Task: estimate the optB86b-vdW result for TiNbSe₄ (P-3m1).
Answer: atomic volume 22 Å³ per atom